First-principles data

The Mössbauer signal from 197Au nuclei in Ca8Pt3Au2 (space group Cmmm, #65) was studied in r2SCAN, where its quadrupole splitting (Au) equals -0.72 mm/s, its field gradient Vzz (Au) equals -6.80 ×10²¹ V/m² and its field gradient's asymmetry (Au) equals 0.03.
Within r2SCAN+rVV10, the Mössbauer signal from 193Ir nuclei in Ba3IrCl2 (space group C2/m, #12) is found to have a quadrupole splitting (Ir) of -2.70 mm/s, a field gradient Vzz (Ir) of -17.5 ×10²¹ V/m² and a field gradient's asymmetry (Ir) of 0.04.
The Mössbauer signal from 197Au nuclei in FeNi2Au (space group Pmmm, #47) was studied in r2SCAN, where its quadrupole splitting (Au) equals -1.13 mm/s, its field gradient Vzz (Au) equals -9.55 ×10²¹ V/m² and its field gradient's asymmetry (Au) equals 0.86.
The Mössbauer signal from 193Ir nuclei in IrSb (space group P63/mmc, #194) was studied in r2SCAN, where its quadrupole splitting (Ir) equals -1.98 mm/s, its field gradient Vzz (Ir) equals -12.9 ×10²¹ V/m² and its field gradient's asymmetry (Ir) equals 0.00.
The Mössbauer signal from 193Ir nuclei in Rh5Ir (space group C2/m, #12) was studied in r2SCAN, where its quadrupole splitting (Ir) equals -0.17 mm/s, its field gradient Vzz (Ir) equals -1.07 ×10²¹ V/m² and its field gradient's asymmetry (Ir) equals 0.46.
Within r2SCAN, the Mössbauer signal from 193Ir nuclei in BaIrInGe (space group P4/nmm, #129) is found to have a quadrupole splitting (Ir) of 1.82 mm/s, a field gradient Vzz (Ir) of 11.8 ×10²¹ V/m² and a field gradient's asymmetry (Ir) of 0.00.
The 197Au Mössbauer spectrum of La6Au2C (space group P21/c) was studied in r2SCAN, where its quadrupole splitting (Au) equals 2.06 mm/s, its field gradient Vzz (Au) equals 19.1 ×10²¹ V/m² and its field gradient's asymmetry (Au) equals 0.32.
Within r2SCAN, the Mössbauer signal from 197Au nuclei in Hf4Pt3Au (space group Pm, #6) is found to have a quadrupole splitting (Au) of 3.61 mm/s, a field gradient Vzz (Au) of 34.0 ×10²¹ V/m² and a field gradient's asymmetry (Au) of 0.04.